Compound & Symmetry & System & Theory & Remark & Ionization potential [eV] \\
\hline
rutile germanium dioxide (100) & P4$_2$/mnm & 4.5 Å film & PBEsol+D3(BJ) & - & 8.61 \\
Al2CS & R3m & (11-20) surface, 5.1 Å film & HSEsol & doubtful: the step to a band edge, which was taken from another method's bands, may not hold here & 4.92 \\
PbCdS$_2$ (11-20) & R-3m & 4.0 Å film & PBE+D3 & - & 4.97 \\
CsInTe$_3$ (010) & P2$_1$/c & 19.9 Å film & rSCAN & - & 4.50 \\
SnSi$_3$ (100) & P2/m & 22.8 Å film, hydrogen-capped & HSE06@PBE & - & 4.58 \\
WMoS$_3$Se & Cm & free-standing 2D crystal, 1 layer & DFT-r2SCAN & doubtful & 6.06 \\
WMoSe$_4$ & Pmma & free-standing 2D crystal, 1 layer & optB88-vdW & - & 5.36 \\
In4GaSb5 & Imm2 & (100) surface, 9.1 Å film & DFT-PBEsol & - & 4.58 \\
BaFI & - & sheet & DFT-PBE & - & 6.76 \\
scandium aluminate (11-20) & R3c & 5.1 Å film & DFT-PBE & - & 6.52 \\
PbAl$_2$HfO$_6$ (11-20) & P-3m1 & 7.0 Å film & DFT (LDA) & - & 4.97 \\
Si2CN4 & Aea2 & (100) surface, 8.3 Å film & DFT-PBE & - & 6.51 \\